{"compound": "tetragonal Y3NbRu4", "space_group": "P4/mmm", "method": "DFT-r2SCAN", "per-atom electron population of the occupied Y(4d) states": 2.1, "band center ε_4d − E_F of occupied Y states [eV]": -1.99, "per-atom electron population of the occupied Nb(4d) states": 3.9, "band center ε_4d − E_F of occupied Nb states [eV]": -3.01, "per-atom electron population of the occupied Ru(4d) states": 7.4, "band center ε_4d − E_F of occupied Ru states [eV]": -1.94}
{"compound": "trigonal CaAgAlF6", "space_group": "P-31c", "method": "DFT-r2SCAN", "ΔE_f [eV atom⁻¹]": -3.4}
{"compound": "hexagonal ErRhSn", "space_group": "P-62m", "method": "DFT-r2SCAN", "shear modulus μ [GPa]": 47.9, "elastic modulus (E) [GPa]": 127, "negative ratio of transverse to axial strain": 0.32, "crystal density [g/cm3]": 10.6, "hydrostatic bulk modulus [GPa]": 120, "universal anisotropy index A^U": 0.46}
{"compound": "triclinic C17H11N2O4Re", "space_group": "P-1", "method": "r2SCAN+rVV10", "ΔE_f [eV atom⁻¹]": -0.2}
{"compound": "orthorhombic Na2NpCl5", "space_group": "Cmcm", "method": "r2SCAN+rVV10", "average volume per atom [Å³ per atom]": 30}
{"compound": "monoclinic LaAg3Au", "space_group": "P2_1/m", "method": "DFT-r2SCAN", "per-atom electron population of the occupied La(5d) states": 2.3, "band center ε_5d − E_F of occupied La states [eV]": -2.52, "per-atom electron population of the occupied La(4f) states": 0.2, "band center ε_4f − E_F of occupied La states [eV]": -2.45, "per-atom electron population of the occupied Ag(4d) states": 9.8, "band center ε_4d − E_F of occupied Ag states [eV]": -4.82}
{"compound": "orthorhombic CaNi2O3(O2)", "space_group": "Pmmn", "method": "r2SCAN+U", "stiffness coefficient c11 [GPa]": 259, "stiffness coefficient c12 [GPa]": 62.5, "stiffness coefficient c13 [GPa]": 81.3, "stiffness coefficient c22 [GPa]": 179, "stiffness coefficient c23 [GPa]": 42.7, "stiffness coefficient c33 [GPa]": 133}
{"compound": "orthorhombic SrPdP2", "space_group": "Cmcm", "method": "DFT-r2SCAN", "density of electronic states at ε_F [per eV per atom]": 0.30}